First-principles data

Formula; Space group; Case; Theory; Remark; Result; measured
ordered SnS₁.₂₅Se₀.₇₅; #156; -3% biaxial strain in the (0001) plane; PBE+D3(BJ); -; "E_strain 20.49 meV per atom; mean in-plane stress σ_∥ (positive = tensile) -4.712 GPa"; -
CdSiP₂; #122; -; HSE06@PBE; -; calculated E_gap 2.0 eV; band gap 2.2 eV
NbTaN; #129; -; PBE; -; electronic DOS in a window of about ±0.2 eV centered on the Fermi energy 0.544 states/eV per atom; -
α-quartz SiO2; P3121; -; PBEsol; -; E_f -2.9 eV atom⁻¹; formation enthalpy -910.7 kJ/mol, or -3.146 eV/atom (alpha quartz, single crystal, 298.15 K)
AlB₅N₆; #189; -1.5% uniaxial strain along [1-100]; PBE+D3(BJ); -; mean transverse strain ε_trans 0.249 %; -
WSr₃O₆; #148; on the lattice of Ca3WO6; rSCAN; -; harmonic average of the effective mass of holes over crystal directions 3.280 m0; -
RhMnSb₆; #12; on the lattice of MnCoSb6; PBEsol; -; "electronic DOS in a window of about ±0.4 eV centered on the Fermi energy 0.469 states/eV per atom; spin polarization around the Fermi energy -71.81 %; maximum local spin moment 1.911 Bohr magnetons"; -
TaMoSe3Te; P3m1; -; PBE; doubtful; magnetic moment per atom 0.0 μB/atom; -